Calculations on calcium lanthanum selenide (Ca$_2$LaSe$_3$) in P$\bar{3}$m1 with r2SCAN+rVV10 yield a bulk modulus of 60 GPa. Calculations on calcium manganese oxide (Ca$_3$Mn$_2$O$_7$) in Cmcm with r2SCAN+U yield a n(Mn 3d) per atom summed over filled states of 4.8, an occupied Mn 3d band centre relative to the VBM of -3.88 eV, a n(O 2p) per atom summed over filled states of 5.1 and an occupied O 2p band centre relative to the VBM of -2.11 eV. Calculations on Zn$_2$AuCu$_2$PtTi$_2$ in P$\bar{4}$m2 with r²SCAN yield a V/N of 14.4 A^3/atom. Calculations on Fr2UTe3O12 in R-3m with r²SCAN yield a magnitude of the spin contribution to the uranium magnetic moment in the presence of SOC of 0.87 Bohr magnetons. With HSE06, we obtain for lithium zirconium fluoride (Li$_4$ZrF$_8$) in Pnma a theoretical energy gap of 8.52 eV. With r2SCAN+rVV10, we obtain for Br6LiRb2Sb in No. 225 an E$_f$ of -1.42 eV per atom. With r²SCAN, we obtain for the Ni-Rh-Pt compound Ni$_3$Rh$_2$Pt$_4$ in C2/m a Ni 3d contribution to N(E$_F$) in states per eV per Ni atom of 1.04, a Rh 4d contribution to N(E$_F$) in states per eV per Rh atom of 1.16 and a Pt 5d contribution to N(E$_F$) in states per eV per Pt atom of 0.70. With r2SCAN+rVV10, we obtain for the La-Pd-Bi compound LaPdBi$_2$ in I4/mmm an E$_f$ of -0.81 eV per atom. With r²SCAN, we obtain for the Hf-Zn-Ga-Al compound HfZnGaAl in Pmmm an average interband ε₂ between 800 and 2500 nm of 12. With r²SCAN, we obtain for the Sc-Zr-Ir compound ScZr$_2$Ir$_3$ in P4/mmm a mean Bader charge on scandium atoms of 1.63 e, a mean Bader charge on zirconium atoms of 1.74 e and a mean Bader charge on iridium atoms of -1.70 e. With r²SCAN, we obtain for RbHgBeF6 in C2 a principal EFG component V$_{zz}$ at the Rb site of 3.23 ×10²¹ V/m², an asymmetry parameter η of the Rb EFG tensor of 0.34, a size of the Rb NMR quadrupolar coupling C$_Q$ of 10.4 MHz, a highest nuclear quadrupole resonance frequency of rubidium of 5.31 MHz, a principal EFG component V$_{zz}$ at the Be site of 0.114 ×10²¹ V/m² and an asymmetry parameter η of the Be EFG tensor of 0.99. Calculations on Se$_2$O$_3$F$_2$ in P$\bar{1}$ with r2SCAN+rVV10 yield a splitting of the top two valence bands of 0.12 eV. Calculations on nickel platinum oxide (NiPt$_3$O$_6$) in Cmmm with r2SCAN+U yield an average Bader volume of Ni of 9.7 Å3, an average Bader volume of Pt of 14.2 Å3 and an average Bader volume of O of 9.9 Å3. With r2SCAN+U+rVV10, we obtain for Cr2MoO8 in Cmm2 an average Bader volume of Cr of 6.9 Å3, an average Bader volume of Mo of 9.1 Å3 and an average Bader volume of O of 14.6 Å3. With r2SCAN+rVV10, we obtain for HgH2F3 in P21/m a mean Bader charge on mercury atoms of 0.76 e, a mean Bader charge on hydrogen atoms of 0.75 e and a mean Bader charge on fluorine atoms of -0.76 e. Calculations on the Mg-Pd-In compound Mg$_5$Pd$_4$In$_4$ in I4/m with r²SCAN yield a spectral width of the indefinite-permittivity range of 0.00 eV and an average interband ε₂ between 800 and 2500 nm of 45. With r2SCAN+U+rVV10, we obtain for Ba2MnCl6 in P21/c an average Bader volume of Ba of 25.8 Å3, an average Bader volume of Mn of 11.1 Å3 and an average Bader volume of Cl of 30.9 Å3. Calculations on the Zr-Ir-Pd compound Zr$_6$IrPd$_5$ in Immm with r²SCAN yield a volume-normalized absorption cross section of a small nanosphere in water (400–700 nm) of 24 μm²/μm³ and a volume-normalized absorption cross section of a small nanosphere in water (700–1350 nm) of 4.5 μm²/μm³. With r²SCAN, we obtain for Ga$_8$SbAs$_7$ in F$\bar{4}$3m a splitting of the top two valence bands of 0.00 eV. Calculations on K$_2$AsP$_2$ in Fmmm with r2SCAN+rVV10 yield a principal EFG component V$_{zz}$ at the As site of -19.0 ×10²¹ V/m², an asymmetry parameter η of the As EFG tensor of 0.66, a size of the As NMR quadrupolar coupling C$_Q$ of 143 MHz, a highest nuclear quadrupole resonance frequency of arsenic of 76.6 MHz, a principal EFG component V$_{zz}$ at the P site of -7.02 ×10²¹ V/m² and an asymmetry parameter η of the P EFG tensor of 0.94. With HSE06, we obtain for sodium copper telluride (NaCu$_3$Te$_2$) in R$\bar{3}$m a theoretical minimum direct energy gap of 1.04 eV, a theoretical band gap with SOC of 0.77 eV and a theoretical direct band gap with SOC of 0.77 eV. Calculations on SrSb$_2$B$_4$O$_{12}$ in C2/c with HSE06 yield a theoretical minimum direct energy gap of 5.70 eV, a theoretical band gap with SOC of 5.44 eV and a theoretical direct band gap with SOC of 5.70 eV. Calculations on CuNb3Se6 in P63/mcm with r²SCAN yield an average Bader volume of Cu of 12.0 Å3, an average Bader volume of Nb of 14.2 Å3 and an average Bader volume of Se of 25.0 Å3. Calculations on copper antimonide (Cu$_5$Sb) in Cmmm with r²SCAN yield a plasma frequency ω$_p$ of 7.28 eV, a Fermi-surface rms average of v$_F$ of 9.63 ×10⁵ m/s, a ρλ of 9.24 ×10⁻¹⁶ Ω m², a minimum unscreened plasma frequency of 6.91 eV, a maximum plasma frequency of 7.54 eV and a ρλ product along the best axis of 8.86 ×10⁻¹⁶ Ω m². With r²SCAN, we obtain for Zr2Ni2SnSb in I-42d a mean Bader charge on zirconium atoms of 1.53 e, a mean Bader charge on nickel atoms of -0.97 e, a mean Bader charge on tin atoms of -0.47 e and a mean Bader charge on antimony atoms of -0.65 e. Calculations on the Cu-Au-Ga compound Cu$_3$Au$_3$Ga$_2$ in R32 with r²SCAN yield a product of resistivity and electron mean free path along the least favourable axis of 12.8 ×10⁻¹⁶ Ω m². Calculations on YZrZn10 in Pmmm with r²SCAN yield an Y 4d contribution to N(E$_F$) in states per eV per Y atom of 0.83, a Zr 4d contribution to N(E$_F$) in states per eV per Zr atom of 1.26 and a Zn 3d contribution to N(E$_F$) in states per eV per Zn atom of 0.008. Calculations on PrGdCu2O2S2 in P4mm with r²SCAN yield an E$_f$ of -2.18 eV per atom. Calculations on potassium tin tribromide (KSnBr$_3$) in Cmcm with r2SCAN+rVV10 yield a nearest-neighbour Sn–Br distance of 2.93 Å and a nearest-neighbour K–Br distance of 3.25 Å. Calculations on the Nb-Rh-Ir-In compound NbRhIrIn in I$\bar{4}$m2 with r²SCAN yield an interband imaginary permittivity ε″ at 3 eV of 25 and an interband imaginary permittivity ε″ at 5 eV of 10. With r2SCAN+U+rVV10, we obtain for FeI3Cl4 in Imm2 an average Bader volume of Fe of 11.2 Å3, an average Bader volume of I of 43.4 Å3 and an average Bader volume of Cl of 35.5 Å3. Calculations on the La-Zn-Ga compound LaZn$_{11}$Ga in C2/m with r²SCAN yield a mean Bader charge on lanthanum atoms of 1.36 e, a mean Bader charge on zinc atoms of -0.10 e and a mean Bader charge on gallium atoms of -0.27 e.